Computed values

Compound, Case, Theory, Remark, Result
SiMe4 adsorbed on amorphous HfO2 with 6.7 OH per nm², "molecular adsorption, coverage 0.84 nm⁻²", ωB97M-V//r2SCAN+rVV10, "not checked against measurements; one small patch, and a learned potential made the glass", adsorption energy (negative if bound) -0.72 eV
Ta(OMe)5 adsorbed on α-cristobalite SiO2(101) with 4.9 single silanols per nm², "molecular adsorption, coverage 0.61 nm⁻²", RPBE-D3//r2SCAN+rVV10, "the same calculation in r2SCAN+rVV10 missed its lab check; counts from the monomer, though the vapour can be largely dimers", adsorption energy (negative if bound) -1.09 eV
"acetylacetone (enol) adsorbed on Si(100)-(2×1), with one Cl on each dimer atom", "molecular adsorption, coverage 0.85 nm⁻²", rev-vdW-DF2//r2SCAN+rVV10, not checked against measurements, adsorption energy (negative if bound) -0.36 eV
"ZrCl4/Ge(100) adsorption system, bare p(2×2) substrate with buckled dimers", "molecular adsorption, coverage 0.78 nm⁻²", rev-vdW-DF2//r2SCAN+rVV10, the same calculation in r2SCAN+rVV10 missed its lab check, adsorption energy (negative if bound) -0.99 eV
N2H4 adsorbed on Mo(110) precovered with 7.1 F per nm², 1.12 nm² cell, r2SCAN+rVV10//rev-vdW-DF2, "the same calculation in rev-vdW-DF2 missed its lab check on clean surfaces; the layer rearranges into a higher form than its reference, and a lower one may exist", adsorption energy (negative if bound) -2.07 eV; change in adsorption energy from the clean surface (positive if weaker) -0.19 eV
Ru(0001) with adsorbed SiHCl3, -, r2SCAN+rVV10//rev-vdW-DF2, "the same calculation in rev-vdW-DF2 missed its lab check; some starts fell apart, so it may be short-lived", "adsorption energy (negative if bound) -0.82 eV; formation energy (against HCl(g), SiH4(g) and H2(g)) -3.36 eV"
adsorbed F atom on the Al-terminated RuAl(100) surface precovered with 7.4 C atoms/nm², periodic surface cell of 1.07 square nanometres, r2SCAN+rVV10//rev-vdW-DF2, the same calculation in rev-vdW-DF2 missed its lab check on clean surfaces; the surface itself rearranges; the layer rearranges into a lower form than its reference; the layer has a lower arrangement that the search missed; the search may have missed a lower arrangement of the layer, adsorption energy (negative if bound) -5.75 eV; change in adsorption energy from the clean surface (positive if weaker) -0.04 eV
CH3F on clean Rh(111), "molecular adsorption, coverage 1.01 nm⁻²", r2SCAN+rVV10, this method missed its lab check, adsorption energy (negative if bound) -0.38 eV